Task: estimate the r²SCAN result for Cr on Ge's site in GeSi3 (space group P-4m2) (an ordered alloy).
Answer: Cr–Si nearest-neighbour bond length for charge 0 2.41 Å, off-centre displacement of the Cr atom at charge 0 0.06 Å, Cr–Si nearest-neighbour bond length for charge -1 2.41 Å and off-centre displacement of the Cr atom at charge -1 0.06 Å

Q: What does DD-RSH-CAM give for the Cr_Si defect in diamond cubic Si (space group Fd-3m, no. 227) (remark: this charge state isn't settled)?
A: The Cr–Si nearest-neighbour bond length for charge +1 is 2.51 Å, the off-centre displacement of the Cr atom at charge +1 is 0.33 Å, the Cr–Si nearest-neighbour bond length for charge 0 is 2.46 Å, the off-centre displacement of the Cr atom at charge 0 is 0.16 Å, the Cr–Si nearest-neighbour bond length for charge -1 is 2.42 Å and the off-centre displacement of the Cr atom at charge -1 is 0.09 Å.